First-principles data

Task: estimate the DD-PBE0 on r2SCAN+rVV10 geometries result for Al-doped rutile TiO2 with 2 Al replacing Ti and 1 O vacancy per 8 formula units ((110) epilayer, -2% biaxial strain, most stable atomic arrangement identified, sp. gr. Cm) (remark: not checked against measurements).
Answer: calculated electronic band gap 3.9 eV

Q: What does r2SCAN+rVV10 give for a slab model of the orthorhombic Pca21 HfO2 (101) surface (free-standing, 5 cation layers) (polar axis [001], no adsorbates) (remark: not checked against measurements; includes the effect of the field from its faces' net charge; it may have no barrier to the lower form; only metastable)?
A: The half the slab's total excess 2D stress along the 5.01 Å lattice vector (tensile positive) is -2.69 N/m, the excess stress per surface transverse to the 5.01 Å cell edge (positive values tensile) is 2.19 N/m and the excess shear stress abs(σ12) per slab surface (axis 1 along the 5.01 Å lattice vector) is 0.46 N/m.

Q: What does r2SCAN+rVV10//rev-vdW-DF2 give for adsorbed Pt(CH3C(O)CHC(CH2)O) on Pt(111) (remark: the same calculation in rev-vdW-DF2 missed its lab check)?
A: The E_f (vs. Pt(s), CH4(g), H2O(g), H2(g)) is 5.98 eV.

Q: What does HISS give for a Fe(Si) center in α-quartz silicon(IV) oxide (N↑ − N↓ equivalent to 4 μB at q = 0 and 5 μB at q = -1, higher-lying local minimum at q = -1)?
A: The mass-weighted atomic displacement between the relaxed 0 and -1 charge states is 2.99 amu^½ Å and the maximum atomic displacement between charge states 0 and -1 is 0.30 Å.